DFT results

| Compound | Symmetry | Theory | Δn(ω→0) in the IPA |
|---|---|---|---|
| Ga5As5H5IBr4 | Cm, monoclinic | r2SCAN+rVV10 with independent particles and HSE06's gap, at long wavelengths | 0.248 |